Simulation summary

| crystal | symmetry | theory | mean phonon frequency ⟨ω⟩ for Ce atoms [1/cm] | mean phonon frequency ⟨ω⟩ for Pd atoms [1/cm] | mean phonon frequency ⟨ω⟩ for Ge atoms [1/cm] |
|---|---|---|---|---|---|
| CePd₂Ge₂ | I4/mmm, #139 | DFT-r2SCAN | 97 | 106 | 165 |